How well do first-principles methods describe Na3AlF6 (Fm-3m)?

Density. Calculations give 2.86 g/cm³ with DFT-r2SCAN, 2.92 g/cm³ with r²SCAN0 and 2.91 g/cm³ with r²SCAN+rVV10. Measurements give 2.77 g/cm³ (cubic, high-temperature phase, stable above 565 C).